We ran r2SCAN-D4//PBE0-D3(BJ) on the gas-phase reaction InMeCl2 → InMeCl + Cl (remark: not checked against measurements) and found that its ΔH_diss(298 K) of the bond is 378.6 kJ mol⁻¹.

We ran CCSD(T)//PBE0-D3(BJ) on the gas-phase reaction GaH2(NH2) → GaH2 + NH2 (remark: not checked against measurements) and found that its ΔH_diss(298 K) of the bond is 397.3 kJ mol⁻¹.

We ran r2SCAN-D4//PBE0-D3(BJ) on the gas-phase reaction Zn(NMe2)(OH) → Zn(OH) + NMe2 (remark: not checked against measurements) and found that its ΔH_diss(298 K) of the bond is 259.0 kJ mol⁻¹.

When the gas-phase reaction SnCl(OH)3 → SnCl(OH)2 + OH is calculated with PBE0-D3(BJ) (remark: not checked against measurements), the ΔH_diss(298 K) of the bond is 347.4 kJ mol⁻¹ and the ΔS_rxn at 298 K and 1 bar is 145 J/(mol K).

When the gas-phase reaction SeMe(NH2) → SeMe + NH2 is calculated with r2SCAN-D4//PBE0-D3(BJ) (remark: not checked against measurements), the ΔH_diss(298 K) of the bond is 225.6 kJ mol⁻¹.

We ran CCSD(T)//PBE0-D3(BJ) on the gas-phase reaction AlMe2(iPr-amd) → AlMe2 + iPr-amd (iPr-amd: N,N'-diisopropylacetamidinato) (remark: not checked against measurements) and found that its ΔH_diss(298 K) of the bond is 511.0 kJ mol⁻¹.

We ran r2SCAN-D4//PBE0-D3(BJ) on the gas-phase reaction SnMe3Cl → SnMe3 + Cl and found that its ΔH_diss(298 K) of the bond is 411.3 kJ mol⁻¹.

We ran r2SCAN-D4//PBE0-D3(BJ) on the gas-phase reaction Zr(SiH3)(NMe2)3 → Zr(NMe2)3 + SiH3 (remark: not checked against measurements) and found that its ΔH_diss(298 K) of the bond is 262.8 kJ mol⁻¹.

We ran ωB97M(2)//PBE0-D3(BJ) on the gas-phase reaction MoF5 → MoF4 + F and found that its ΔH_diss(298 K) of the bond is 395.7 kJ mol⁻¹.

When the gas-phase reaction WO2Br2 → WOBr2 + O is calculated with r2SCAN-D4//PBE0-D3(BJ) (remark: not checked against measurements; a ground state's spin is unsure), the ΔH_diss(298 K) of the bond is 698.7 kJ mol⁻¹.

When the gas-phase reaction TeHF → TeH + F is calculated with ωB97M(2)//PBE0-D3(BJ) (remark: spin-orbit coupling is treated only roughly), the ΔH_diss(298 K) of the bond is 332.1 kJ mol⁻¹.

We ran r2SCAN-D4//PBE0-D3(BJ) on the gas-phase reaction Te(tBu)2 → Te(tBu) + tBu (remark: spin-orbit coupling is treated only roughly) and found that its ΔH_diss(298 K) of the bond is 164.0 kJ mol⁻¹.

When the gas-phase reaction SnH3(NEtMe) → SnH3 + NEtMe is calculated with CCSD(T)//PBE0-D3(BJ) (remark: not checked against measurements), the ΔH_diss(298 K) of the bond is 256.1 kJ mol⁻¹.

When the gas-phase reaction SnMe2(OMe)2 → SnMe(OMe)2 + Me is calculated with CCSD(T)//PBE0-D3(BJ), the ΔH_diss(298 K) of the bond is 289.0 kJ mol⁻¹.

We ran PBE0-D3(BJ) on the gas-phase reaction AsMe2Ph → AsMe2 + Ph (remark: not checked against measurements) and found that its ΔH_diss(298 K) of the bond is 307.1 kJ mol⁻¹ and its ΔS_rxn at 298 K and 1 bar is 183 J/(mol K).

We ran ωB97M-V//PBE0-D3(BJ) on the gas-phase reaction AlEt3 → AlEt2 + Et (remark: not checked against measurements) and found that its ΔH_diss(298 K) of the bond is 328.9 kJ mol⁻¹, its Gibbs free energy of reaction at 298 K and 1 bar is 273 kJ mol⁻¹, its Gibbs free energy of reaction at 500 K and 1 bar is 234 kJ mol⁻¹ and its Gibbs free energy of reaction at 700 K and 1 bar is 194 kJ mol⁻¹.

When the gas-phase reaction Hf(NH2)2(NMe2)2 → Hf(NH2)(NMe2)2 + NH2 is calculated with PBE0-D3(BJ) (remark: not checked against measurements), the ΔH_diss(298 K) of the bond is 425.3 kJ mol⁻¹ and the ΔS_rxn at 298 K and 1 bar is 156 J/(mol K).

We ran ωB97M-V//PBE0-D3(BJ) in PySCF on the gas-phase reaction RhF → Rh + F (remark: not checked against measurements; spin-orbit coupling is treated only roughly; spin-contaminated; a ground state's spin is unsure; the program warned about an electronic state) and found that its ΔH_diss(298 K) of the bond is 421.0 kJ mol⁻¹.

When the gas-phase reaction MoCp(allyl)(CO)2 → MoCp(CO)2 + allyl is calculated with ωB97M-V//PBE0-D3(BJ) (remark: not checked against measurements; a ground state's spin is unsure), the ΔH_diss(298 K) of the bond is 331.8 kJ mol⁻¹, the Gibbs free energy of reaction at 298 K and 1 bar is 271 kJ mol⁻¹, the Gibbs free energy of reaction at 500 K and 1 bar is 229 kJ mol⁻¹ and the Gibbs free energy of reaction at 700 K and 1 bar is 187 kJ mol⁻¹.

When the gas-phase reaction Rh(acac)(cod) → Rh(cod) + acac (acac: acetylacetonato, cod: 1,5-cyclooctadiene) is calculated with PBE0-D3(BJ) (remark: not checked against measurements), the ΔH_diss(298 K) of the bond is 410.7 kJ mol⁻¹ and the ΔS_rxn at 298 K and 1 bar is 227 J/(mol K).

We ran ωB97M-V//PBE0-D3(BJ) on the gas-phase reaction GaF3(OH2) → GaF3 + H2O (remark: this method missed its lab check) and found that its ΔH_diss(298 K) of the bond is 101.5 kJ mol⁻¹, its Gibbs free energy of reaction at 298 K and 1 bar is 65 kJ mol⁻¹, its Gibbs free energy of reaction at 500 K and 1 bar is 39 kJ mol⁻¹ and its Gibbs free energy of reaction at 700 K and 1 bar is 15 kJ mol⁻¹.

When the gas-phase reaction BFCl2 → BCl2 + F is calculated with r2SCAN-D4//PBE0-D3(BJ) (remark: not checked against measurements), the ΔH_diss(298 K) of the bond is 671.6 kJ mol⁻¹.

When the gas-phase reaction BCl2(acac) → BCl2 + acac (acac: acetylacetonato) is calculated with ωB97M(2)//PBE0-D3(BJ) (remark: not checked against measurements), the ΔH_diss(298 K) of the bond is 566.2 kJ mol⁻¹.

When the gas-phase reaction MoCpMe(CO)3 → MoCp(CO)3 + Me is calculated with CCSD(T)//PBE0-D3(BJ), the ΔH_diss(298 K) of the bond is 198.7 kJ mol⁻¹.

When the gas-phase reaction In(SiCl3)Cl2 → InCl2 + SiCl3 is calculated with PBE0-D3(BJ) (remark: not checked against measurements), the ΔH_diss(298 K) of the bond is 233.6 kJ mol⁻¹ and the ΔS_rxn at 298 K and 1 bar is 167 J/(mol K).

We ran PBE0-D3(BJ) on the gas-phase reaction ZnCl2(thf) → ZnCl2 + THF (thf: tetrahydrofuran) (remark: not checked against measurements) and found that its ΔH_diss(298 K) of the bond is 71.3 kJ mol⁻¹ and its ΔS_rxn at 298 K and 1 bar is 139 J/(mol K).

When the gas-phase reaction ZnHBr → ZnBr + H is calculated with ωB97M(2)//PBE0-D3(BJ), the ΔH_diss(298 K) of the bond is 331.1 kJ mol⁻¹.

We ran r2SCAN-D4//PBE0-D3(BJ) on the gas-phase reaction Co(MeCp)(C2H4)2 → Co(C2H4)2 + MeCp (remark: not checked against measurements) and found that its ΔH_diss(298 K) of the bond is 287.3 kJ mol⁻¹.

We ran CCSD(T)//PBE0-D3(BJ) on the gas-phase reaction HfCpCl3 → HfCl3 + Cp (remark: not checked against measurements) and found that its ΔH_diss(298 K) of the bond is 438.3 kJ mol⁻¹.

When the gas-phase reaction W(OH)6 → W(OH)5 + OH is calculated with ωB97M-V//PBE0-D3(BJ) (remark: not checked against measurements), the ΔH_diss(298 K) of the bond is 309.0 kJ mol⁻¹, the Gibbs free energy of reaction at 298 K and 1 bar is 258 kJ mol⁻¹, the Gibbs free energy of reaction at 500 K and 1 bar is 224 kJ mol⁻¹ and the Gibbs free energy of reaction at 700 K and 1 bar is 191 kJ mol⁻¹.

When the gas-phase reaction ScBr → Sc + Br is calculated with ωB97M-V//PBE0-D3(BJ) (remark: not checked against measurements; spin-contaminated; a ground state's spin is unsure), the ΔH_diss(298 K) of the bond is 362.7 kJ mol⁻¹, the Gibbs free energy of reaction at 298 K and 1 bar is 332 kJ mol⁻¹, the Gibbs free energy of reaction at 500 K and 1 bar is 311 kJ mol⁻¹ and the Gibbs free energy of reaction at 700 K and 1 bar is 289 kJ mol⁻¹.

We ran ωB97M(2)//PBE0-D3(BJ) on the gas-phase reaction Ti(NHEt)(NMe2)3 → Ti(NMe2)3 + NHEt (remark: not checked against measurements) and found that its ΔH_diss(298 K) of the bond is 361.9 kJ mol⁻¹.